First-principles data

[r²SCAN+rVV10] m-Hf₀.₅Zr₀.₅O₂ (001) slab in vacuum (P21/c, 6 cation layers), strained +1.5% along both in-plane axes, Hf and Zr on alternating atomic planes, nothing adsorbed (remark: not checked against measurements): in-plane stress σ along the 5.18 Å cell vector (bulk reference at the same strain, + tensile, − compressive) = 5.83 GPa, normal stress in the film plane at 90° to the 5.18 Å cell edge for bulk material under identical strain (compression negative) = 6.82 GPa, magnitude of the in-plane shear component of the bulk stress tensor at the same strain (x along the 5.18 Å cell vector) = 0.00 GPa, surface stress fxx (x along the 5.18 Å cell edge, tensile > 0) = 2.31 N/m, surface stress τ transverse to the 5.18 Å unit-cell edge (τ > 0 tensile) = 2.64 N/m, shear surface stress abs(f12) (axis 1 along the 5.18 Å lattice vector) = 5.47 N/m